{"compound": "Ca5Mn8O13", "space_group": "R3m", "method": "r2SCAN", "Curie–Weiss temperature [K]": -355}
{"compound": "YInTe2", "space_group": "Amm2", "method": "r2SCAN+rVV10 shifted to the HSE06 gap", "direct optical absorption onset E_onset at 10 μm⁻¹ [eV]": 0.98}
{"compound": "Rb3K2UO6", "space_group": "C2/m", "method": "r2SCAN shifted to the HSE06 gap", "long-wavelength birefringence": 0.044}
{"compound": "Mo5CrSi2", "space_group": "P-4m2", "method": "r2SCAN with spin–orbit coupling", "μ_orb of Cr (spins ∥ c) [μB]": 0.008, "local orbital moment on Cr for spin quantisation along the a axis [μB]": 0.000}
{"compound": "chalcopyrite CuInS2", "system": "H interstitial", "method": "DD-RSH-CAM", "remark": "further charges may be stable", "trap level Et − Ev (-/+) [eV]": 1.48, "trap depth Ec − Et (-/+) [eV]": 0.16}
{"compound": "Ag2AuZn2", "space_group": "Immm", "system": "197Au Mössbauer spectrum", "method": "r2SCAN", "nuclear quadrupole splitting of Au [mm/s]": -0.82, "Au-site Vzz [×10²¹ V/m²]": -7.73, "EFG asymmetry parameter η at the Au site": 0.03}
{"compound": "Ba2RhZn", "space_group": "P6_3/mmc", "method": "r2SCAN+rVV10", "N(EF) [per eV per atom]": 0.61, "unenhanced Sommerfeld coefficient γ [mJ/(mol K²)]": 5.76}
{"compound": "ZnAl2Te4(001) on FeSi(100)", "method": "r2SCAN+rVV10", "interface dipole Δ [eV]": 0.21}
{"compound": "MgZn2N2", "space_group": "P-3m1", "system": "Al at the Zn position, chemical potentials set by the host's decomposition products", "method": "r2SCAN with HSE06 band edges", "formation energy with the Fermi level at midgap [eV]": 0.15}
{"compound": "Li4CrSiO6", "space_group": "C2", "method": "r2SCAN+U shifted to the HSE06 gap", "direct optical absorption onset E_onset at 10 μm⁻¹ [eV]": 3.71}
{"compound": "InGaAs2(001)–Nb2Se3 interface", "method": "r2SCAN", "interfacial energy per unit area (γ_int) [J m-2]": 0.45}
{"compound": "CaY2In2", "space_group": "P4/mbm", "method": "r2SCAN", "Ca-site Vzz [×10²¹ V/m²]": 2.75, "EFG asymmetry parameter η at the Ca site": 0.00, "magnitude of the Ca quadrupole coupling constant [MHz]": 2.72, "highest-frequency Ca NQR line [MHz]": 0.582}
{"compound": "CoZn4", "space_group": "I4/m", "method": "r2SCAN with spin–orbit coupling", "magnetic anisotropy constant K [MJ/m³]": 0.16, "MCA energy [meV per magnetic atom]": 0.065}
{"compound": "Sc3Au2Al4", "space_group": "C2/m", "method": "r2SCAN", "Au-site Vzz [×10²¹ V/m²]": 27.8, "EFG asymmetry parameter η at the Au site": 0.27, "magnitude of the Au quadrupole coupling constant [MHz]": 367, "highest-frequency Au NQR line [MHz]": 186}
{"compound": "Cu(C4H4N2)(SCN)", "space_group": "P2_1", "system": "electrons", "method": "HSE06 with spin–orbit coupling", "remark": "The electrons are so heavy that they may hop rather than move in bands, which the calculation assumes", "maximum S²σ/τ at 300 K [×10¹⁰ W/(m K² s)]": 6.4, "maximum S²σ/τ at 600 K [×10¹⁰ W/(m K² s)]": 6.0, "maximum S²σ/τ at 900 K [×10¹⁰ W/(m K² s)]": 4.8}
{"compound": "GdY2N3", "space_group": "P-3m1", "method": "r2SCAN with spin–orbit coupling", "magnetic anisotropy constant K [MJ/m³]": -0.66, "MCA energy [meV per magnetic atom]": -0.37}